First-principles data

DFT (r2SCAN) predicts that Ir on the Al site in GaAl7N8 (space group Cm) (ordered-alloy cell, site 4b, N coordination number 4, mean interatomic distance to these N atoms 1.89 Å) (remark: this charge state isn't settled) has a d_min(Ir–N), q = -2 of 2.00 Å and an Ir displacement from the ideal lattice site, charge state -2 of 0.49 Å.